First-principles data

Calculations on a lone Ag atom on unsupported monolayer 1H-MoS2 with one S vacancy on the upper face, under 4% in-plane biaxial tension (relaxed adsorption geometry, approach from above) with r2SCAN+rVV10 yield an Ag Bader charge of 0.07 e, a Hirshfeld spin population of Ag, N↑ − N↓ of 0.06 μB, a total spin magnetic moment of 1 μB and a r_min(Ag–Mo) of 2.79 Å.

With transition-state theory on r2SCAN+rVV10, we obtain for tetrakis(dimethylamido)hafnium adsorbed on a full inhibitor layer of CF3COOH (bound by CF3COOH → C2O2F3* + ½ H2; 6.1 per nm²) on bare (111) face of copper (10 Pa gas pressure, 1.48 nm² cell) (remark: not checked against measurements; the adsorbed precursor is ionized, so this holds only at about one per cell; with estimated vibrations) a log₁₀ of the equilibrium fractional surface coverage of the undissociated molecule at 250 °C, reactions excluded of -6.4.

Calculations on gaseous ZrCpH2 (name: (cyclopentadienyl)dihydridozirconium) with ωB97M-V//ωB97X-D3(BJ) (remark: not checked against measurements) yield an IE_v of 6.59 eV, an adiabatic ionization energy (AIE) of 6.30 eV, a vertical electron affinity (VEA) of 0.40 eV, an electron affinity E(optimized neutral) − E(optimized anion) of 0.65 eV and an anion vertical electron detachment energy (VEDE) of 0.76 eV.

With hybrid DFT (HSE06), we obtain for Hf0.5Zr0.5O2 (Pca2₁) doped with Ge at 6.25% of the cation sublattice (zero external stress, one Hf15Zr15Ge2O64 SQS supercell, one domain, index 1 for the long axis and 3 for the polar axis, pointing along P relative to fluorite) (remark: not checked against measurements; uncertain, as one strain is very soft) a piezoelectric tensor component d33 of -2.5 pm/V, a piezoelectric tensor component d31 of -10.7 pm/V, a piezoelectric tensor component d32 of -1.0 pm/V, a piezoelectric tensor component d15 of -12.7 pm/V and a piezoelectric tensor component d24 of 8.9 pm/V.

With r2SCAN+rVV10, we obtain for the reaction [C5H7O2]* + Ru(PhEt)(Et-chd) → [C5H7O2]Ru(PhEt)* + Et-chd (Ru(PhEt)(Et-chd) = (1-ethyl-1,4-cyclohexadiene)(ethylbenzene)ruthenium) at a full inhibitor layer of acetylacetone (enol) (bound by Hacac → C5H7O2* + ½ H2; 3.4 per nm²), less one molecule per cell, on pristine (100) surface of TiN (1.78 nm² periodic slab model) (remark: not checked against measurements; a higher saddle may lie on the way; from a constrained structure, not a true saddle; its electronic state is in doubt) an activation energy from the adsorbed state of 2.31 eV.

Calculations on the migration of a substitutional Al impurity atom into a neighboring V_Nb in Nb (Im-3m) (jump vector (0.5, 0.5, 0.5) in fractional coordinates, jump length 2.86 Å) with RPBE (remark: not checked against measurements) yield an activation barrier for the jump of 0.73 eV.

With r2SCAN+rVV10, we obtain for polar orthorhombic (Pca21) Hf0.5Zr0.5O2 with Gd on 3.12% of the cation sites, Sc on 3.12% of the cation sites and compensating vacancies on 1.56% of the O sites (stress-free, one quasi-random Hf15Zr15GdScO63 cell, lowest unconstrained path found for polarization reversal in 32 formula units) (remark: not checked against measurements) a polarisation switching barrier of 38.0 meV per formula unit.

Calculations on the reaction C2H6* → 2 CH3* on Si/Ti-terminated C54-TiSi2(131) (axes a < b < c) with r2SCAN+rVV10//rev-vdW-DF2 (remark: not checked against measurements) yield a reaction energy for separately adsorbed reactants and products of 0.04 eV.

Calculations on substitutional Cd (CdSi) in Si (charge -1, spin 1/2, about Cs symmetry, nucleus: Si with 4 Si at 2.36 Å, 5.84 Å from the atom with the most spin, mean of 2 alike) with DD-PBE0 on HSE06 geometries (remark: sensitive to the k-mesh) yield a Voronoi spin population of the atom of 0.014 electrons.

With LAK ΔSCF on r2SCAN geometries, we obtain for an In atom (with a share of the trapped electrons; neighbours O at 2.05, 2.21, 2.23, 2.26 and 2.39 Å; nearest metal In at 2.83 Å; 3.67 Å from the defect) at interstitial H (charge -1; as a hydroxyl; nearest metals Ga at 2.5 Å, In at 2.7 Å, Zn at 3.0 Å, In at 3.4 Å and In at 3.5 Å) in InGaZnO4 quenched into the amorphous state at 270 K ps⁻¹ (remark: not checked against measurements; a learned potential made the glass; it may ionize in a larger cell; metals trap two of the electrons, and in HSE06 such forms are almost never as stable as charge +1; without the cell's charged background, about 0.2 eV higher per unit of positive charge) an In 3d core-level shift (CLS) from the mean In binding energy in the pristine film of -0.67 eV.

With r2SCAN+rVV10, we obtain for (Ca, Hf)-codoped w-AlN with Ca on 8.33% and Hf on 8.33% of cation sites ((0001) growth plane, -2% biaxial strain, disorder represented by a single quasi-random Al40Ca4Hf4N48 supercell) a mean basal-plane Born effective charge of N (⊥ c) of -2.62 e and an average cc component of the Born effective charge tensor of N of -2.77 e.

Calculations on polar orthorhombic (Pca21) ZrO2 with In on 3.12% of the cation sites and Ta on 3.12% of the cation sites (no applied stress, one SQS realization with cell contents Zr30InTaO64) with DFT (r2SCAN) (remark: not checked against measurements) yield a unit-cell parameter a of 5.286 Å, a b lattice parameter of 5.068 Å and a unit-cell parameter c of 5.096 Å.

Calculations on HfO2 (Pca2₁) doped with Ce at 9.38% of the cation sublattice (no applied stress, one quasirandom Hf29Ce3O64 supercell, single-domain homogeneous reversal by way of the T phase (P4_2/nmc)) with DFT (LDA) (remark: not checked against measurements) yield a polarisation switching barrier of 54.0 meV per formula unit, an E_reversed − E_initial (dopants fixed in place) of 3.4 meV per formula unit and a ½ΔP on switching, c-axis component of 52.4 μC/cm².

With PBE0-D3(BJ)//ωB97X-D3(BJ), we obtain for the reactant complex of the gas-phase abstraction Ru(CH2CHCHCH2)(PhEt) + OH → Ru(cyclo[C(CH2CH2)CHCHCHCHCH])(CH2CHCHCH2) + H2O (doublet; PhEt: ethylbenzene) (remark: not checked against measurements) a H(298 K) − ΣH(free reactants, 298 K) of -130.1 kJ/mol.

Calculations on 4H-SiC (P63mc) with Sb on 0.781% of the Si sites (3.8×10²⁰ cm⁻³) (periodic array of neutral dopants, site beside 4 C (hexagonal), at the undoped r2SCAN lattice, site symmetry 3m, no spin-orbit coupling) with DFT (r2SCAN) (remark: not checked against measurements; another form is close in energy, and other methods may prefer it) yield a doping-induced valence band edge shift (aligned at the host cores) of -0.016 eV, a spectral weight PKm(k) of the valence band edge state of 100 %, a fraction of the valence band edge state on antimony of 0.2 %, a conduction-band shift ΔEc relative to the undoped crystal, aligned at the host cores of -0.040 eV, a spectral weight retained by the conduction band edge of 96 % and a proportion of the CBM wavefunction residing on Sb of 4.2 %.

With ωB97M-V//ωB97X-D3(BJ), we obtain for the gas-phase dissociation GeMe(CF3)⁺ → Ge(CF3)⁺ (rearranged) + CH3 (remark: not checked against measurements) a D(0 K) of 1.15 eV.

Calculations on the reaction O-[C4H12NSi]* + Hf(MeCp)2Me(OMe) → O-Hf(MeCp)2(OMe)* + [C4H12NSi]Me (Hf(MeCp)2Me(OMe) = methoxo(methyl)bis(methylcyclopentadienyl)hafnium) at a full inhibitor layer of bis(dimethylamino)dimethylsilane (bound by SiMe2(NMe2)2 + H* → SiC4H12N* + C2H7N; 2.1 per nm²), less one molecule per cell, on a-SiO2 with a surface OH coverage of 4.1 per nm² (10 Pa gas pressure, 1.45 nm² cell) with transition-state theory on ωB97M-V//r2SCAN+rVV10 (remark: not checked against measurements; a higher saddle may lie on the way; from a constrained structure, not a true saddle; one patch of a glass that a learned potential made; the reference layer relaxed to a lower form; the slab has a lower form; with estimated vibrations) yield a log10 of the site-normalized net reaction rate in s⁻¹ at 150 °C, with competing channels neglected of -27.2, a log10 of the site-normalized net reaction rate in s⁻¹ at 250 °C, with competing channels neglected of -22.7 and a log10 of the site-normalized net reaction rate in s⁻¹ at 350 °C, with competing channels neglected of -19.7.

Calculations on the Cp_ad → CHCHCHCHCH_ad reaction on the (0001) face of Ru with RPBE//rev-vdW-DF2 yield an Ea from the adsorbed reactant of 0.96 eV.

Calculations on HfCl4 adsorbed on a full inhibitor layer of ethanol (bound by EtOH → C2H5O* + ½ H2; 5.9 per nm²) on bare (110) face of molybdenum (1.54 nm² periodic slab model) with optB88-vdW//r2SCAN+rVV10 (remark: not checked against measurements) yield a molecular ΔE_ads (negative for binding) of -0.59 eV.

Calculations on Ca3Hg2 intermetallic (P4/mbm) (r2SCAN-relaxed structure) with DFT (r2SCAN) yield a ρ₀λ product along a (constant mean free path approximation) of 17.2 ×10⁻¹⁶ Ω m², a product of bulk resistivity and electron mean free path for current along c, with constant mean free path of 14.5 ×10⁻¹⁶ Ω m² and a ρλ (constant λ, from direction-averaged σ) of 16.2 ×10⁻¹⁶ Ω m².

Calculations on an interstitial F solute at the [001] Σ5 (310) symmetric tilt grain boundary in C1 NiSi2 (A = 0.92 nm² per solute) with DFT (r2SCAN) (remark: not checked against measurements; the fracture surfaces are metastable; the cut leaves faces that lie above the crystal's plain ones) yield a solute-induced change in the work of separation per solute atom in the Rice-Wang model, lowest-energy site on either fracture surface (negative = embrittling) of -1.56 eV, a work of separation with solute minus that without, per area (solute at the most stable site of either fracture surface) of -0.27 J/m^2 and a solute segregation energy to the free surface of NiSi2, interstitial bulk reference, most favourable site on either fracture surface (negative favours segregation) of -3.96 eV.

Calculations on Er substituting for Hf (ErHf) in HfO2 (hafnium oxide) (Pca21) with DFT (r2SCAN) yield an Er–O nearest-neighbour bond length for charge 0 of 2.14 Å and an off-center displacement of Er (charge state 0) of 0.06 Å.

Calculations on an O atom (bonded to 1 In, 1 Ga and 2 Zn at 1.98 to 2.21 Å) in In-Ga-Zn oxide (amorphous, 2:1:2 metal atomic ratio) (quenched, defect-free, sample ID 3) with HSE06 on r2SCAN geometries (remark: such values missed their lab check; a learned potential made the glass) yield a ¹⁷O NMR quadrupolar coupling parameter C_Q of 1.72 MHz.

Calculations on Cu4Al intermetallic (P213) with rev-vdW-DF2 yield a shortest aluminum-copper distance of 2.372 Å and a minimum Cu-Cu distance of 2.526 Å.

With hybrid DFT (HSE06), we obtain for Al on Ru's site in a stack of amorphous SiO2 between Ru(0001) electrodes with 1.1 more O per nm² (in the electrode's outer plane at interface 1, at a site bonded to 1 O + 9 Ru, 10.5×10¹³ per cm²) (remark: one site in one model; run without spin; only its sign was checked against measurements) an electron barrier shift (positive for an increase in effective work function) of -0.09 eV.

With transition-state theory on r2SCAN+rVV10, we obtain for tetrakis(dimethylamido)hafnium adsorbed on a full inhibitor layer of thiophene (bound by thiophene → C4H4S*; 2.7 per nm²) on bare (110) face of tungsten (10 Pa gas pressure, 1.48 nm² cell) (remark: not checked against measurements; with estimated vibrations) a log₁₀ of the equilibrium fractional surface coverage of the undissociated molecule at 250 °C, reactions excluded of -6.6.

Calculations on gaseous Sn(vinyl)4⁻ (doublet, anion of: tetravinyltin) with ωB97X-D3(BJ) (remark: the ion is at best metastable) yield a smallest tin–carbon internuclear separation (central atom to ligand) of 2.169 Å, a longest centre–ligand distance r_max(Sn–C) of 2.247 Å, a smallest C–Sn–C bond angle of 96 ° and a widest angle at tin between two Sn–C bonds of 161 °.

With r2SCAN+rVV10, we obtain for wurtzite Al0.83Sc0.17N doped with 16.7% La on the cation sites (no applied stress, one SQS realization with cell contents Al32Sc8La8N48) an effective coordination number around Al of 3.9, an average length of bonds to Al of 1.920 Å, an effective coordination number around La of 4.0, an average length of bonds to La of 2.335 Å, an effective coordination number around Sc of 4.0 and an average length of bonds to Sc of 2.101 Å.

With RPBE, we obtain for GaAs (gallium arsenide) (F-43m) (fully relaxed (111)[-1-12] shear deformation) a Cauchy shear stress at 1.4% shear strain of 0.47 GPa, a Cauchy shear stress at 3.5% shear strain of 1.20 GPa, a Cauchy shear stress at 7% shear strain of 2.48 GPa, a Cauchy shear stress at 10.5% shear strain of 3.81 GPa, a Cauchy shear stress at 14% shear strain of 5.12 GPa and a Cauchy shear stress at 17.5% shear strain of 6.27 GPa.

Calculations on tetrakis(dimethylamido)hafnium adsorbed on a full inhibitor layer of acetylacetone (enol) (bound by Hacac + OH* → C5H7O2* + H2O; 2.0 per nm²) on a-TiO2 with a surface OH coverage of 4.1 per nm² (1.46 nm² periodic slab model) with transition-state theory on r2SCAN+rVV10 (remark: not checked against measurements; one patch of a glass that a learned potential made; with estimated vibrations) yield an Arrhenius activation energy for molecular desorption (250 °C) of 1.19 eV, a base-10 logarithm of the Arrhenius A factor for non-dissociative desorption in s⁻¹ at 250 °C of 23.9, a log10 k_des (k_des in s⁻¹) for desorption of the intact molecule at 150 °C of 9.7 and a log10 k_des (k_des in s⁻¹) for desorption of the intact molecule at 250 °C of 12.5.

With hybrid DFT (HSE06), we obtain for Bi substituting for Ga (BiGa) in GaN (gallium nitride) (remark: a further charge may be stable) a highest stable charge state of 2 e and a lower end of the stable charge-state range of 0.00 e.

With ωB97X-D3(BJ), we obtain for the bimolecular gas-phase exchange PtCl2(CO)2 + Zn(C2H5)2 → Pt(C2H5)Cl(CO)2 + Zn(C2H5)Cl an entropy of activation at 298 K and 1 bar (singlet pathway, from separated reactants) of -188.9 J/(mol K) and a vibrational zero-point component of Δ‡H on the singlet PES referenced to the separated reactants of 1.1 kJ/mol.